First-principles data

| crystal | case | method | remark | 0/-1 trap level above the In0.5Ga0.5As valence band edge [eV] | 0/-2 trap level above the In0.5Ga0.5As valence band edge [eV] |
|---|---|---|---|---|---|
| As dangling bond backed by one each of As, Ga and In, with a SH group added, near the interface of Al2O3 on As-terminated In0.5Ga0.5As(001) | 1.3 Å deep in In0.5Ga0.5As, measured from interface 2, its As-terminated (001) bottom face adjoining Al2O3 | HSE06 | one site in one model; one charge is only metastable; a lower structure may be missing; the passivant also bonds to other atoms; the passivant doesn't stay bonded at the defect; the defect moves or rebonds away from this site; a nearby site is lower; a lower state of another sort isn't counted; its depth differs with its charge; this method missed its lab check | 0.68 | 0.58 |